Simulation summary

- CuBeGaSe3 (space group Cm): r2SCAN meta-GGA Frohlich binding (hole) 25 meV, Frohlich binding (electron) 9 meV
- Rb2CaH4 (space group I4/mmm): r2SCAN meta-GGA Frohlich binding (hole) 434 meV, Frohlich binding (electron) 279 meV
- Cd4TeSe3 (space group P-43m): r2SCAN meta-GGA Frohlich binding (hole) 22 meV, Frohlich binding (electron) 8 meV
- pyrochlore Sc2Si2O7 (space group Fd-3m): r2SCAN meta-GGA Frohlich binding (hole) 330 meV, Frohlich binding (electron) 484 meV
- Cu2BeSiS4 (space group I-42m): r2SCAN meta-GGA Frohlich binding (hole) 31 meV, Frohlich binding (electron) 25 meV
- CdS (space group P63mc): r2SCAN meta-GGA Frohlich binding (hole) 48 meV, Frohlich binding (electron) 20 meV
- chalcopyrite MgSiAs2: r2SCAN meta-GGA Frohlich binding (hole) 10 meV, Frohlich binding (electron) 10 meV
- ScGa7N8 (space group Cm): r2SCAN meta-GGA Frohlich binding (hole) 119 meV, Frohlich binding (electron) 41 meV
- Cd2TeSe (space group I-42d): r2SCAN meta-GGA Frohlich binding (hole) 18 meV, Frohlich binding (electron) 8 meV
- AgAuP3 (space group C2/m): r2SCAN meta-GGA (remark: By 300 K the gap moves by over half of itself, which is too much for a theory of second order) Frohlich binding (hole) 2 meV, Frohlich binding (electron) 2 meV
- half-Heusler ScNiSb (space group F-43m): r2SCAN meta-GGA Frohlich binding (hole) 5 meV, Frohlich binding (electron) 8 meV
- Mg2TeS (space group I-42d): r2SCAN meta-GGA Frohlich binding (hole) 109 meV, Frohlich binding (electron) 30 meV
- Zn4Te3Se (space group P-43m): r2SCAN meta-GGA Frohlich binding (hole) 15 meV, Frohlich binding (electron) 7 meV
- InAlN2 (space group Pmc21): r2SCAN meta-GGA Frohlich binding (hole) 109 meV, Frohlich binding (electron) 41 meV
- Ag2CdZn3Ga2S8 (space group P1): r2SCAN meta-GGA Frohlich binding (hole) 47 meV, Frohlich binding (electron) 19 meV
- YVO4 (space group I41/amd): r2SCAN meta-GGA Frohlich binding (hole) 364 meV, Frohlich binding (electron) 174 meV
- Hg3BeTe4 (space group I-42m): r2SCAN meta-GGA Frohlich binding (hole) 8 meV, Frohlich binding (electron) 3 meV
- GeO (space group Pca21): r2SCAN meta-GGA Frohlich binding (hole) 98 meV, Frohlich binding (electron) 91 meV
- In3AlSb4 (space group P-43m): r2SCAN meta-GGA Frohlich binding (hole) 3 meV, Frohlich binding (electron) 1 meV
- Y2SiO5 (space group P21/c): r2SCAN meta-GGA Frohlich binding (hole) 437 meV, Frohlich binding (electron) 234 meV
- Ga3AlP4 (space group P-43m): r2SCAN meta-GGA Frohlich binding (hole) 13 meV, Frohlich binding (electron) 11 meV
- Ruddlesden-Popper Sr2TiO4 (space group I4/mmm): r2SCAN meta-GGA Frohlich binding (hole) 276 meV, Frohlich binding (electron) 194 meV
- MgHg2CdS4 (space group I-42m): r2SCAN meta-GGA Frohlich binding (hole) 43 meV, Frohlich binding (electron) 20 meV
- CuBS2 (space group I-42d): r2SCAN meta-GGA Frohlich binding (hole) 17 meV, Frohlich binding (electron) 12 meV